Computed values

1. TiNiPtAl [#216]: r2SCAN abs. cross section per particle volume (small sphere in water, 400–700 nm) 11 μm²/μm³, abs. cross section per particle volume (small sphere in water, 700–1350 nm) 7.3 μm²/μm³
2. Ca8PdCu2 [#8]: r2SCAN Ca 3d projected DOS at the Fermi level (states/eV per Ca atom) 0.55, Pd 4d projected DOS at the Fermi level (states/eV per Pd atom) 0.078, Cu 3d projected DOS at the Fermi level (states/eV per Cu atom) 0.048
3. C15H15BrN2O3 [#2]: r²SCAN+rVV10 effective electron mass along a direction 4° from [010] 5.3 mₑ, m_e* at 3° from the (100) plane normal 11 mₑ, electron effective mass at 4° from the normal to the ab plane 32 mₑ
4. Zr2Ni3Si [#194]: r2SCAN R(450 nm) 55 %, R(550 nm) 59 %, R(633 nm) 58 %, R(650 nm) 58 %
5. HfZrTa2Ge2 [#107]: r2SCAN closest Ta–Ta contact distance 2.73 Å, Ta–Ge nearest-neighbor distance 2.77 Å, Zr–Ge nearest-neighbor distance 2.79 Å, Hf–Ge nearest-neighbor distance 2.80 Å
6. PbInNpCl6 [#163]: r²SCAN+U magnetic moment 0.4 μB per atom
7. YPtP [#194]: r2SCAN Fermi-level DOS including spin-orbit effects 0.42 per eV per atom, cohesion energy calculated with SO coupling 5.70 eV per atom
8. Ti2Nb3Si4 [P21/c]: r2SCAN average QTAIM atomic volume of Ti 11.3 Å3, average QTAIM atomic volume of Nb 14.7 Å3, average QTAIM atomic volume of Si 18.7 Å3
9. NaAg2InF6 [#14]: r2SCAN energy separation ΔE to the next valence band 0.00 eV
10. TaMnIrZn [I-4m2]: r2SCAN (remark: metallic, and in good metals electrons carry most of the heat) K/G 3.65, compressional wave velocity 4.38 km s⁻¹, shear-wave speed c_s 1.96 km s⁻¹, Debye velocity 2.22 km s⁻¹, Debye characteristic temperature 268 K, minimal lattice thermal conductivity (k_min) 0.77 W/(m K)
11. MnCr3O8 [#36]: r²SCAN+U electron effective mass along b 6.0 mₑ, m_e*[100] 6.7 mₑ, electron effective mass along [001] 8.6 mₑ
12. KVCl4 [I41/amd]: r²SCAN+U+rVV10 average QTAIM atomic volume of K 20.5 Å3, average QTAIM atomic volume of V 11.1 Å3, average QTAIM atomic volume of Cl 36.7 Å3
13. HfTi2Sn [Cmcm]: r2SCAN mean atomic volume 20 A^3/atom
14. AgBiSe2 [#43]: r²SCAN+rVV10 stiffness matrix element C11 74.6 GPa, stiffness matrix element C12 33.5 GPa, stiffness matrix element C13 33.6 GPa, stiffness matrix element C22 101 GPa, stiffness matrix element C23 31.9 GPa, stiffness matrix element C33 57.4 GPa
15. Sr4Sn2Se9 [#55]: r²SCAN+rVV10 shifted to the HSE06 gap RI at 589 nm (along a) 3.50, refractive index for 589 nm light polarised parallel to the b-axis 3.09, refractive index for 589 nm light polarised parallel to the c-axis 2.86
16. Na3Np2TcN6 [#12]: r2SCAN m*_h,b 0.16 mₑ
17. Sc6PtAs2 [#189]: r2SCAN Pt atomic magnetic moment μ(Pt) 0.11 Bohr magnetons, As atomic magnetic moment μ(As) -0.04 Bohr magnetons
18. Nb2PtSe2S4 [C2/m]: r²SCAN+rVV10 formation energy per atom -0.9 eV per atom
19. SrNi2In [#160]: r2SCAN magnetic moment 0.2 μB per atom
20. α-LiUO2(AsO4) [P-1]: r2SCAN stiffness matrix element C45 6.1 GPa, stiffness matrix element C46 -2.2 GPa, stiffness matrix element C56 -3.6 GPa
21. TlAsTeO6 [P312]: r2SCAN formation energy per atom -1.1 eV per atom
22. La6Ir2TeSe3 [#12]: r²SCAN+rVV10 abs. cross section per particle volume (small sphere in water, 400–700 nm) 7.6 μm²/μm³, abs. cross section per particle volume (small sphere in water, 700–1350 nm) 11 μm²/μm³
23. AlB [#160]: r2SCAN R(450 nm) 75 %, R(550 nm) 82 %, R(633 nm) 80 %, R(650 nm) 80 %
24. ScFeGe2 [#55]: r2SCAN formation energy per atom -0.5 eV per atom